- K₃B₂Ta₂NbO₁₂ (space group Amm2): r2SCAN volume 13 Å³/atom
- full-Heusler NbFe2Al (space group Fm-3m), +1.5% biaxial strain in the (001) plane: HSEsol (remark: doubtful: the step to a band edge, which was taken from another method's bands, may not hold here) calculated smallest direct gap 1.589 eV